1. bare Mo(110) slab, surface Mo atom (bonded to 10 Mo, and to N of the adsorbate; 0.1 Å above the adsorbate-free surface's top heavy atom) beside intact adsorbed HNMe2, coverage 0.89 per nm²: RPBE ΔSCF on r²SCAN+rVV10 geometries (remark: its lab check passed, but had no case like this) Mo 3d5/2 binding energy (referenced to the Fermi level, calibrated to one measured line) 227.81 eV, ΔEB(Mo 3d5/2) relative to the substrate line -0.09 eV